* Mg4ScAlO7 (P63/mmc): rigid-ion Morse (force field) shear modulus (Hill average) 48.49 GPa, Young's modulus (Hill average) 131.5 GPa, elastic constant C11 220.9 GPa, elastic constant C12 131.8 GPa, elastic constant C13 101.3 GPa, elastic constant C33 262.0 GPa